Simulation summary

an O dangling bond (backed by one Si) with added OH near the interface of SiO2 on Si0.75Ge0.25(001) strained to Si (within non-crystalline SiO2, 5.4 Å from interface no. 1) was studied in HSE06 (remark: one site in one model; shallow levels aren't counted; a lower structure may be missing), where its thermodynamically stable charge state for all Fermi levels in the Si0.75Ge0.25 gap equals 0.00 e.